Simulation summary

compound	case	functional	remark	result
interstitial H in amorphous In-Ga-Sn-Zn oxide (In:Ga:Sn:Zn = 2:1:1:2)	mean over O sites bonded to 1 In + 1 Ga + 2 Zn	DFT-r2SCAN	a learned potential made the glass; not checked against measurements	energy relative to the average O site (charge +1) 0.08 eV
MeOH adsorbed on hydroxylated α-Al2O3(1-102), with 4.1 terminal OH and 4.1 bridging OH per nm²	coverage 0.82 per nm², intact	HSE06-D3//r2SCAN+rVV10	not checked against measurements	adsorption energy (negative if bound) -1.76 eV